Calculated properties

compound; symmetry; system; method; remark; result
Mg-doped polar orthorhombic ZrO₂ (Pca2₁) with Mg on 3.12% of cation sites and charge-compensating vacancies on 1.56% of O sites; -; clamped to the polar phase's (001) plane at 0% biaxial strain, in its own lowest orientation, one quasi-random Zr31MgO63 cell; r2SCAN; not checked against measurements; energy relative to the polar orthorhombic Pca2_1 film 0.0 meV per formula unit
zinc- and titanium-codoped wurtzite GaN, with 16.7% and 16.7% of cation sites occupied, respectively; -; (0001) film at 0% biaxial strain, one quasi-random Ga32Zn8Ti8N48 cell; r2SCAN+rVV10; -; "average Bader charge of Ga 1.66 e; average Bader charge of Zn 1.12 e; average Bader charge of Ti 2.04 e; average Bader charge of N -1.64 e"
amorphous GeSe2; -; reaction Se-Se + HF → Se-F + H-Se of one molecule with one Se-Se bond, at one 2.31 Å bond picked as typical, with the attacked Se bonded to 1 Se and 1 Ge, and the leaving Se to 1 Se and 1 Ge at an angle of 100° to the bond; transition-state theory on r2SCAN+rVV10; "not checked against measurements; a learned potential made the glass; the attacked bond doesn't fully break; no tunnelling or back reaction"; "log10 of the pre-exponential factor in s⁻¹ at 25 °C, including the zero-point contribution 13.2; common logarithm of the rate constant in s⁻¹ at T = 400 °C, given a molecule neighboring the bond -4.0; log10 per-bond rate (s⁻¹, equilibrated with 1 bar of gas, 400 °C) -7.1; log10 of the pre-exponential factor in s⁻¹ at 400 °C, including the zero-point contribution 12.4; common logarithm of the rate constant in s⁻¹ at T = 900 °C, given a molecule neighboring the bond 2.7; log10 per-bond rate (s⁻¹, equilibrated with 1 bar of gas, 900 °C) -1.3"
the gas-phase reaction Ge(OSiMe3)4 → Ge(OSiMe3)3 + OSiMe3; -; -; PBE0-D3(BJ); not checked against measurements; "bond strength as the dissociation enthalpy at T = 298 K 452.7 kJ mol⁻¹; reaction entropy at 298 K and 1 bar 204 J/(mol K)"
HfCl4 adsorbed on graphite(0001); -; coverage 0.77 per nm², intact; r2SCAN+rVV10; -; "slab deformation energy 0.00 eV; energy cost of distorting the adsorbate from its free geometry to its adsorbed geometry 0.00 eV; E_int between the deformed adsorbate and surface -0.48 eV; nonlocal dispersion contribution to the adsorption energy -0.36 eV; ΔZPVE upon adsorption 0.01 eV; highest harmonic ν̃ of the adsorbate 397 cm⁻¹"
adsorbate-free Ir (111) facet; -; "surface Ir atom (bonded to 9 Ir, and to In of the adsorbate; level with the adsorbate-free surface's top heavy atom; one of 3 alike) beside the adsorbed product of the step InMe3 → InMe2* + Me*, coverage 0.98 per nm²"; RPBE ΔSCF on r2SCAN+rVV10 geometries; "its lab check passed, but had no case like this; the product may have lower forms"; "Ir 4f7/2 binding energy (referenced to the Fermi level, calibrated to one measured line) 60.33 eV; iridium 4f7/2 core-electron binding energy shift (ΔCEBE) from the same level in the substrate -0.48 eV"
α-quartz SiO2(0001) with 9.7 geminal silanols per nm²; -; "N atom (in C8H25N4Zr; bonded to 2 C and Zr; one of 3 alike) of reacted Zr(NMe2)4 (turned into C8H25N4Zr (with H from the slab, on O)), coverage 0.70 per nm²"; r2SCAN ΔSCF on r2SCAN+rVV10 geometries; "its lab check passed, but had no case like this; other products may be lower"; binding energy Eb of the nitrogen 1s level with respect to the vacuum level of the surface without adsorbates (calibrated to one measured line) 402.61 eV
Hf₂Si₂O₅N₂ (amorphous); -; reaction Hf-N + H2O → Hf-OH + H-N of one molecule with one Hf-N bond, at one 2.17 Å bond picked as typical, with the attacked Hf bonded to 3 N and 5 O, and the leaving N to 1 Si and 3 Hf at angles of 90°, 109° and 125° to the bond, at the transition state; r2SCAN+rVV10; "a learned potential made the glass; other bonds change too; the attacked bond doesn't fully break; a higher saddle may lie on the way"; "QTAIM charge of the attacked Hf center 2.53 e; net Bader charge on the departing N -1.93 e; Bader effective charge of the O atom originating from the molecule -1.33 e; Bader charge of the transferred hydrogen 0.52 e"
bare Ru(0001); -; "reaction [C3H7O]* + HfCl4 → Cl* + [C3H7O]HfCl3* at a full inhibitor layer of isopropanol (bound by iPrOH → C3H7O* + ½ H2; 3.8 per nm²), less one molecule per cell,, 1.57 nm² cell"; optB88-vdW//r2SCAN+rVV10; "not checked against measurements; a higher saddle may lie on the way; an unconfirmed saddle"; "transition-state energy relative to the separated reactants -2.79 eV; surface reaction barrier starting from the adsorbed state 0.22 eV"
reaction AlH(iPr-amd)* → AlH* + iPr-amd* on Al/Ni-terminated NiAl(110); -; iPr-amd: N,N'-diisopropylacetamidinate; harmonic transition-state theory on r2SCAN+rVV10//rev-vdW-DF2; "the same calculation in rev-vdW-DF2 missed its lab check on barriers; the saddle has no imaginary mode on a rigid slab"; "base-10 logarithm of the forward reaction rate constant in s⁻¹ at 200 °C -10.8; base-10 logarithm of the forward reaction rate constant in s⁻¹ at 300 °C -7.0; base-10 logarithm of the forward reaction rate constant in s⁻¹ at 400 °C -4.3; base-10 logarithm of the per-site reverse rate constant in s⁻¹ at 300 °C and unit coverages 2.8"
zircon-type HfSiO₄; -; Va(Si) center, net spin 4 μB at charge +2 and 3 μB at charge +1, in a metastable form at charge +1; HISS; "the same atoms are lower as another defect; such barriers missed their lab check, and real ones can be far lower"; "height of the crossing point above the initial-state minimum in the configuration coordinate diagram, hole capture at q = +1 0.02 eV; nonradiative hole capture barrier in the Marcus approximation, charge state +1 before capture 0.02 eV"
TiAl2; I41/amd; r2SCAN structure; r2SCAN + Boltzmann transport with a constant relaxation time; "this method missed its lab check on Hall coefficients for a constant mean free path; so anisotropic that a polycrystal's value can lie far from the mean"; "low-field Hall coefficient R0 for H ∥ a at T = 295 K -0.323 ×10⁻¹⁰ m³/C; low-field ordinary RH (295 K, H ∥ c) -5.66 ×10⁻¹⁰ m³/C; 295 K ordinary Hall coeff. (low field, avg. over directions, − for electrons, + for holes) -2.10 ×10⁻¹⁰ m³/C"